First-principles data

| Compound | System | Functional | Remark | Result |
|---|---|---|---|---|
| bare m-HfO<sub>2</sub>(-111) surface | B atom (in B2H6; bonded to 4 H, and to Hf of the surface) of reacted B2H6 (rearranged), coverage 0.76 per nm² | r2SCAN+rVV10 | other products may be lower | shortest bond length B-H 1.19 Å; longest bond length B-H 1.28 Å; bond length B-Hf (to the surface) 2.67 Å; height above the adsorbate-free surface's top heavy atom 1.3 Å |
| (0001) face of ruthenium with 25% of its hcp hollows filled by oxygen in a 2×2 superstructure | B atom (in BH2; bonded to 2 H, and to O and 3 Ru of the surface) of reacted BH3 (split into BH2 (on O and Ru) and H (on Ru)), coverage 0.99 per nm² | r2SCAN+rVV10 | other products may be lower | shortest bond length B-H 1.38 Å; longest bond length B-H 1.39 Å; bond length B-O (to the surface) 1.32 Å; shortest bond length B-Ru (to the surface) 2.24 Å; longest bond length B-Ru (to the surface) 2.26 Å; height above the adsorbate-free surface's top heavy atom 0.4 Å |
| 2×1-reconstructed Si(100) slab with both atoms of every dimer singly H-terminated | B atom (in B2H5; bonded to 4 H and B) of the adsorbed product of the step Si-H* + B2H6 → Si-B2H5* + H2, coverage 0.85 per nm² | r2SCAN+rVV10 | the product may have lower forms | shortest bond length B-H 1.19 Å; longest bond length B-H 1.32 Å; bond length B-B 1.76 Å; height above the adsorbate-free surface's top heavy atom 2.3 Å |